DFT results

At the r2SCAN+rVV10 level, Al substituting for Sc at the coincidence interface of Al3Sc(111) with two sheets of graphene (one antisite atom per 0.87 nm², matched at 3:16 surface cells, rotated by 30°, graphene strained by 1.8% and 1.8%) (remark: not checked against measurements; an idealized interface, with no sites tried inside the graphene) shows a free-surface segregation energy from a substitutional site in bulk Al3Sc (negative if bound) (antisite atom on the graphene fracture surface) of 2.46 eV.